Calculated properties

According to hybrid DFT (HSE06), ScHfPtZn (P4mm) (remark: doubtful) has a DOS within ~0.2 eV of E$_{F}$ of 0.328 states/eV per atom and an average Fermi velocity of 5.517 10⁵ m/s.
At the DFT (PBEsol) level, La4Mg3Ga (R-3m) (+3% uniaxial strain along [1-100]) shows a DOS within ~0.2 eV of E$_{F}$ of 1.042 states/eV per atom, an elastic strain energy of 4.526 meV per atom and a σ (uniaxial, tension positive) of 1.597 GPa.